First-principles data

r²SCAN predicts that Nb substituting for Mo in MoCu (space group P4/mmm) (1 in 16) has a density of states within about 0.4 eV of the Fermi level of 0.675 states/eV per atom. GGA-PBEsol gives a neutral Va_Hf center in HfNbZn2 intermetallic (space group P4/mmm, No. 123) (32-atom supercell) a density of states within about 0.4 eV of the Fermi level of 0.702 states/eV per atom. mBEEF gives Sr3CaAl8 intermetallic (space group P3m1, No. 156) a density of states within about 0.4 eV of the Fermi level of 0.452 states/eV per atom. HSE predicts that a neutral W-on-V antisite (site 2 of 3) in V5W11 (space group P4/mmm) (32-atom cell) has a density of states within about 0.4 eV of the Fermi level of 0.375 states/eV per atom. vdW-DF2 predicts that a neutral H_i center in LaAu10Ag2 intermetallic (space group P-1, No. 2) (26-atom supercell) has a density of states within about 0.4 eV of the Fermi level of 0.310 states/eV per atom. r²SCAN+D3(BJ) predicts that a Te_S center in NbMoSSe3 (space group Pmm2, No. 25) (1 out of 4) has a density of states within about 0.4 eV of the Fermi level of 0.479 states/eV per atom. r²SCAN predicts that Ca2MgAu intermetallic (space group P4/mmm, No. 123) has a density of states within about 0.4 eV of the Fermi level of 0.668 states/eV per atom. HSE gives Al substituting for Si (5-fold site) in La2TiRh4Si3 (space group C222) (1 in 9) a density of states within about 0.4 eV of the Fermi level of 0.476 states/eV per atom. HSE predicts that Ag substituting for Au in Ba5Au2Ga (space group Fmmm) (1 in 8) has a density of states within about 0.4 eV of the Fermi level of 0.832 states/eV per atom. r²SCAN gives Ru3Co4Cu intermetallic (space group Cm, No. 8) a density of states within about 0.4 eV of the Fermi level of 0.947 states/eV per atom, a spin polarisation near the Fermi level of -24.82 % and a largest spin moment on one atom of 1.928 μB. r²SCAN gives O substituting for S in 1T-TaS2 (space group P-3m1) (5.56% O) (remark: doubtful: the cells may differ in a second way, such as a distortion that only some of them made, so their differences needn't come from the stated change) a density of states within about 0.4 eV of the Fermi level of 0.376 states/eV per atom. r²SCAN predicts that a F_P center in molybdenum phosphide MoP (space group P-6m2, No. 187) (doped with 12.5% fluorine) has a density of states within about 0.4 eV of the Fermi level of 0.424 states/eV per atom.